Simulation summary

the gas-phase ion-pair formation e⁻ + RuF2(CO) → RuF(CO)⁺ + F⁻ + e⁻ by PBE0-D3(BJ)//ωB97X-D3(BJ) (remark: not checked against measurements; a ground state's spin is unsure) → thermochemical threshold energy at 0 K 9.73 eV
otherwise H-passivated Si(001)-(2×1) surface, band of the antisymmetric deformation of GeH3 bonded to Ge (2 modes per cell) at the reacting site after the step GeH4(g) → GeH3* + H* (at the two atoms of one dimer (bare Ge and bare Ge)), simulation cell of 2.4 nm² by rev-vdW-DF2 (remark: not checked against measurements; the product may have lower forms) → infrared intensity (per cell, field normal to the surface) 3.2 km/mol
gas-phase DEA reaction SnF4 + e⁻ → SnF3⁻ + F by CCSD(T)//ωB97X-D3(BJ) (remark: not checked against measurements) → thermochemical threshold energy at 0 K 0.50 eV
corundum (Al2O3), pair made of an interstitial hydrogen atom and germanium incorporated on the aluminum sublattice (H(i)–Ge(Al)), charge -1, C3 symmetry, local vibrational mode: the highest of 2, mainly a stretch of Ge-H by HSE06 at r2SCAN's lattice (remark: rough, as the stretch pulls hard on its neighbours) → harmonic wavenumber 2591 cm-1
reduced-density amorphous InGaZnO4 (ρ = 5.24 g cm⁻³), O atom (bonded to 2 In and 1 Zn; 3.93 Å from the defect) at interstitial H (charge -1; as H on metal; nearest metals Ga at 1.6 Å, Zn at 2.4 Å, Zn at 2.4 Å, Zn at 2.8 Å and In at 3.0 Å) by LAK on r2SCAN geometries (remark: such values missed their lab check; a learned potential made the glass; usually not the lowest form at this charge) → quadrupole coupling C_Q of ¹⁷O 5.10 MHz
SiMe2(NMe2)2 adsorbed on bare Ru(0001), associative (non-dissociative) adsorption at 0.99 nm⁻² by rev-vdW-DF2 (remark: the same calculation in r2SCAN+rVV10 missed its lab check) → adsorption energy (negative if bound) -1.68 eV
silicon nitride wet-etch step in which H2O cleaves the Si-N bond of the model cluster Si(NH2)F2-NH2 in aqueous solution, microsolvated by 3 additional waters, in pure water, associative channel by ωB97M-V/SMD//B3LYP-D4 (remark: this method missed its lab check; the change with temperature is unreliable; ωB97M-V's Si-N barriers are far below those from measured etch rates) → Gibbs energy barrier at 80 °C (largest rise from the reactants or any minimum reached first) 51.2 kJ/mol, log10 of the Eyring rate per bond in s⁻¹ (80 °C, in pure water) 5.3, Gibbs energy barrier at 160 °C (largest rise from the reactants or any minimum reached first) 65.9 kJ/mol, log10 of the Eyring rate per bond in s⁻¹ (160 °C, in pure water) 5.0
an isolated pair of neutral Pd and Lu atoms, lowest electronic state found, spin-unrestricted by scalar-relativistic Hartree-Fock (remark: unlike r2SCAN's) → net number of unpaired spins (1 Å apart) 3, net number of unpaired spins (1.1 Å apart) 3